diamond cubic Si in Fd-3m, complex of a substitutional In dopant and an O interstitial defect, charge 0, spin 1/2, about Cs symmetry, nucleus: Si with 3 Si at 2.32 to 2.35 Å and 1 In at 2.53 Å, 3.79 Å from the atom with the most spin by HSE06 (remark: the isotropic part lacks core polarization) => isotropic HFCC of ²⁹Si -47.5 MHz, anisotropic ²⁹Si hyperfine constant b (A∥ = a + 2b) -16.7 MHz